First-principles data

HSE predicts that MgZn3Se4 in I-42m has a computed least direct gap of 2.68 eV and a computed band gap with spin-orbit coupling of 2.54 eV.

HSE predicts that Nd6NpO12 in R-3 (remark: 4f levels left out) has a computed least direct gap of 3.70 eV and a computed band gap with spin-orbit coupling of 3.35 eV.

HSE predicts that Sc3GaO6 in R-3, rhombohedral has a computed least direct gap of 6.38 eV, a computed band gap with spin-orbit coupling of 6.27 eV, a density of 4.40 g/cm³ and an energy above competing phases of 13 meV/atom.

HSE predicts that AgCuAl2S4 in I-4, tetragonal has a computed least direct gap of 2.97 eV.

HSE gives orthorhombic perovskite SZO in Pnma, orthorhombic a computed least direct gap of 5.36 eV, a computed band gap with spin-orbit coupling of 5.32 eV, a density of 5.46 g/cm³ and an energy above competing phases of -35 meV/atom. As measured, it has a density of 5.52 g/cm³ (theoretical (X-ray) density, alternative report).

HSE predicts that Ba6NpO8 in Fm-3m, cubic has a computed least direct gap of 2.54 eV.

HSE gives Sr6CaZr(BO3)6 in R-3, rhombohedral a computed least direct gap of 6.06 eV, a density of 4.01 g/cm³ and an energy above competing phases of 2 meV/atom.

HSE gives zinc-blende ZnSe in F-43m, cubic a computed least direct gap of 2.48 eV. Experimentally, it has a band gap of 2.58 eV (298 K, direct).